Simulation summary

cubic diamond (C) by r²SCAN+rVV10 => highest zone-centre vibrational wavenumber excluding the longitudinal-optical (LO) shift 1326 cm^-1, phonon frequency ω of the strongest Raman-active mode with 700 < ω < 1400 cm⁻¹ 1326 cm^-1, dS/dΩ of the strongest Raman line within 700–1400 cm⁻¹ 902.1 10⁻⁹ per cm and steradian, Raman area ratio A_peak/A_total (strongest peak within 700–1400 cm⁻¹ over full spectrum) 100 %, total Raman scattering efficiency in the 700–1400 cm⁻¹ range (excluding LO modes) 902.1 10⁻⁹ per cm and steradian; vs experiment: highest zone-centre phonon = 1332 cm⁻¹ (diamond, single crystal, T2g, Raman)
CrSi [P213], (111) surface by r2SCAN meta-GGA => γ_surf 2.09 J m-2
Pb2P2S6 [P2_1/c], (11-3) facet by r²SCAN+rVV10 => γ_surf 0.36 J m-2
TaBe2 [Fd-3m] by r²SCAN-L => cell volume per atom 11.5 Å^3/atom